Calculated properties

Compound, Space group, Case, Method, Remark, Result
B2 AlPd, "Pm-3m, no. 221", "lead-for-aluminum substitution (PbAl), 1-in-16 replacement", mBEEF, -, density of states within about 0.4 eV of the Fermi energy 0.322 states/eV per atom
WTi2Si2C5, R3m, "N substituting for C (site 5 of 5), 5% N", PBEsol, doubtful: a reported test of magnetic order or of stability may not show what is said of it, density of states within about 0.4 eV of the Fermi energy 0.211 states/eV per atom
barium iron bismuth oxide Ba3FeBi2O9, "P-3m1, no. 164", "neutral interstitial oxygen (O_i), 30-atom simulation cell", MS0, -, density of states within about 0.4 eV of the Fermi energy 0.092 states/eV per atom; near-EF spin polarization -1.35 %; net spin magnetic moment per cell 8.697 μB; largest local spin magnetic moment μ_spin 3.879 μB
intermetallic WMoCuAl5, "P4/mmm, no. 123", "neutral aluminum-on-tungsten antisite defect (AlW), 32-atom simulation cell", WC, -, density of states within about 0.4 eV of the Fermi energy 0.340 states/eV per atom
strontium palladium ruthenium germanide SrPdRuGe2, "I-4m2, no. 119", "neutral ruthenium-site vacancy (VRu), 25-atom simulation cell", WC, -, density of states within about 0.4 eV of the Fermi energy 0.424 states/eV per atom
intermetallic PdNi7, "Fm-3m, no. 225", -, HSE06, "doubtful: the run may have ended in a false, metastable or unconverged electronic or spin state", density of states within about 0.4 eV of the Fermi energy 0.340 states/eV per atom; near-EF spin polarization -48.46 %; largest local spin magnetic moment μ_spin 1.143 μB
francium cobalt fluoride Fr2CoF6, "Fm-3m, no. 225", "cesium-for-francium substitution (CsFr), doped with 25% cesium", PBEsol, -, density of states within about 0.4 eV of the Fermi energy 0.483 states/eV per atom; near-EF spin polarization -91.14 %; net spin magnetic moment per cell 2 μB; largest local spin magnetic moment μ_spin 0.771 μB
intermetallic RhHg2, "P4/mmm, no. 123", "neutral rhodium-site vacancy (VRh), 24-atom simulation cell", LDA, -, density of states within about 0.4 eV of the Fermi energy 0.422 states/eV per atom
tantalum vanadium gallium germanide Ta4V4GaGe3, "P2/m, no. 10", -, HSE06, -, density of states within about 0.4 eV of the Fermi energy 0.430 states/eV per atom; alloy formation enthalpy from the Imma parent compounds TaVGa and TaVGe -11.71 meV per atom
intermetallic CaMgAl4, "F-43m, no. 216", "cadmium-for-aluminum substitution (CdAl), doped with 6.25% cadmium", r2SCAN+rVV10, -, density of states within about 0.4 eV of the Fermi energy 0.480 states/eV per atom
Ti3WAl2, P4/mmm, "neutral Ti-on-W antisite, 24-atom cell", HSE06, -, density of states within about 0.4 eV of the Fermi energy 0.510 states/eV per atom
Hf4S3Se3Te2, Cm, "P substituting for Se (site 2 of 3), 1 in 6", r2SCAN+D3(BJ)-ATM, -, density of states within about 0.4 eV of the Fermi energy 0.150 states/eV per atom
intermetallic TiAu4, "C2/m, no. 12", "cobalt-for-gold substitution (CoAu), 1-in-24 replacement", vdW-DF-cx, -, density of states within about 0.4 eV of the Fermi energy 0.445 states/eV per atom
strontium calcium copper phosphide SrCaCu2P2, "P-3m1, no. 164", -, LDA, -, density of states within about 0.4 eV of the Fermi energy 0.172 states/eV per atom
intermetallic Nb6Mo5Al, "C2/m, no. 12", "scandium-for-niobium substitution (ScNb) (next to 2 Al, 6 Mo and 6 Nb), 1-in-12 replacement", vdW-DF-cx, -, density of states within about 0.4 eV of the Fermi energy 0.718 states/eV per atom
monoclinic C5V6, "C2/m, no. 12", -, TM, -, density of states within about 0.4 eV of the Fermi energy 0.473 states/eV per atom
2H-NbSe2, P63/mmc, -, rev-vdW-DF2, -, density of states within about 0.4 eV of the Fermi energy 0.735 states/eV per atom
zinc nickel gallium oxide ZnNiGaO4, "Imma, no. 74", "mercury-for-zinc substitution (HgZn), 1-in-4 replacement", PBEsol, -, density of states within about 0.4 eV of the Fermi energy 0.275 states/eV per atom; near-EF spin polarization 75.11 %; net spin magnetic moment per cell 3.946 μB; largest local spin magnetic moment μ_spin 0.819 μB
magnesium tantalum nitride Mg5Ta3N8, "R-3m, no. 166", -, BEEF-vdW, -, density of states within about 0.4 eV of the Fermi energy 0.158 states/eV per atom
As3Nb4P3Ta2, "P1, no. 1", "hafnium-for-niobium substitution (HfNb) (site 3 of 4), 1-in-16 replacement", r2SCAN+SOC, -, density of states within about 0.4 eV of the Fermi energy 0.285 states/eV per atom
NiOTe, "P4/nmm, no. 129", -, PBEsol, -, density of states within about 0.4 eV of the Fermi energy 0.750 states/eV per atom
hafnium ruthenium germanide Hf4Ru7Ge6, "Im-3m, no. 229", "yttrium-for-hafnium substitution (YHf), 1-in-8 replacement", TASK, -, density of states within about 0.4 eV of the Fermi energy 0.460 states/eV per atom
intermetallic AgCu3Al2, "P3m1, no. 156", "neutral copper-site vacancy (VCu) (site 3 of 3), 54-atom simulation cell", r2SCAN+SOC, -, density of states within about 0.4 eV of the Fermi energy 0.286 states/eV per atom
AsCoFePPd2, "I2_12_12_1, no. 24", -, PBEsol, -, density of states within about 0.4 eV of the Fermi energy 0.766 states/eV per atom; GH 51.41 GPa; Young's modulus (Voigt–Reuss–Hill average) 141.8 GPa; highest zone-center phonon frequency of the computed cell 432.3 cm⁻¹; alloy formation enthalpy from the P-4m2 parent compounds FeCoPd2P2 and FeCoPd2As2 10.24 meV per atom; Hill-averaged Poisson ratio 0.379
V2NiSi2, C2/m, -, LDA, -, density of states within about 0.4 eV of the Fermi energy 0.672 states/eV per atom
niobium tungsten molybdenum sulfide Nb2WMo2S10, "Cm, no. 8", -, HSE06+D3(BJ), -, density of states within about 0.4 eV of the Fermi energy 0.242 states/eV per atom
Ni2Mo3O8, P63mc, "Fe substituting for Ni (4-fold site), 1 in 4", OFR2, doubtful: a label or description may not fit the structure that was computed, density of states within about 0.4 eV of the Fermi energy 0.272 states/eV per atom; near-EF spin polarization -66.71 %; net spin magnetic moment per cell 10 μB; largest local spin magnetic moment μ_spin 3.671 μB
LaNiN, P42/mmc, "O substituting for N, 1 in 8", r2SCAN+rVV10, -, density of states within about 0.4 eV of the Fermi energy 0.474 states/eV per atom
intermetallic Mg3Zn8Sn, "P3m1, no. 156", "neutral magnesium-on-zinc antisite defect (MgZn) (site 2 of 4), 36-atom simulation cell", r2SCAN, -, density of states within about 0.4 eV of the Fermi energy 0.276 states/eV per atom
molybdenum chromium ruthenium nitride Mo2CrRuN4, "P-3m1, no. 164", -, HISS, -, density of states within about 0.4 eV of the Fermi energy 0.308 states/eV per atom
vanadium chromium sulfide V2CrS6, "P-1, no. 2", "indium-for-chromium substitution (In_Cr), 1-in-4 replacement", r2SCAN+D3(BJ), -, density of states within about 0.4 eV of the Fermi energy 0.267 states/eV per atom; near-EF spin polarization 69.77 %; net spin magnetic moment per cell 13 μB; largest local spin magnetic moment μ_spin 2.629 μB
intermetallic YPdZn4, "F-43m, no. 216", "copper-for-palladium substitution (CuPd), 1-in-4 replacement", mTASK, -, density of states within about 0.4 eV of the Fermi energy 0.433 states/eV per atom